With HSE06 on r2SCAN geometries, we obtain for a Zn atom (bonded to 4 O; 2.12 Å from the defect) at an O vacancy (charge +2; the missing O was bonded to 1 Ga and 2 Zn; nearest metals Ga at 2.0 Å, Zn at 2.1 Å, Zn at 2.7 Å, Ga at 3.1 Å and Ga at 3.1 Å) in melt-quenched amorphous InGaZnO4 (quench rate 3 K/ps) (remark: such values missed their lab check; a learned potential made the glass; the structure isn't a minimum in HSE06; includes a lasting rearrangement of the glass; the sign means little, as η is near 1) a ⁶⁷Zn quadrupole coupling C_Q (eQV_zz/h) of 14.9 MHz.

Calculations on a Zn atom (bonded to 4 O; 2.55 Å from the defect) at an O vacancy holding one H (charge +1; as H on metal; the missing O was bonded to 4 Zn; nearest metals Zn at 2.1 Å, Zn at 2.3 Å, Zn at 2.4 Å, Zn at 2.6 Å and Zn at 3.3 Å) in amorphous In-Ga-Zn-O (In:Ga:Zn = 1:1:4) with HSE06 on r2SCAN geometries (remark: such values missed their lab check; a learned potential made the glass; includes a lasting rearrangement of the glass) yield a ⁶⁷Zn quadrupole coupling C_Q (eQV_zz/h) of 20.3 MHz.

Calculations on a Zn atom (bonded to 4 O; 3.30 Å from the defect) at an O vacancy holding two H (charge +2; as one H on metal and a hydroxyl; the missing O was bonded to 1 In and 3 Zn; nearest metals Zn at 1.9 Å, Zn at 2.2 Å, In at 2.3 Å, Zn at 2.8 Å and Zn at 3.1 Å) in indium zinc oxide (amorphous, 1 In per 5 Zn) with r2SCAN (remark: such values missed their lab check; a learned potential made the glass) yield a ⁶⁷Zn quadrupole coupling C_Q (eQV_zz/h) of 25.6 MHz and a η (EFG) of 0.88.

With r2SCAN, we obtain for a Zn atom (bonded to 4 O; 2.51 Å from the defect) at interstitial H (charge +1; as a hydroxyl; nearest metals Zn at 2.2 Å, Zn at 2.5 Å, In at 2.6 Å, In at 2.8 Å and In at 2.8 Å) in amorphous In-Ga-Zn-O (In:Ga:Zn = 1:1:2) (remark: such values missed their lab check; a learned potential made the glass) a ⁶⁷Zn quadrupole coupling C_Q (eQV_zz/h) of -28.9 MHz and a η (EFG) of 0.59.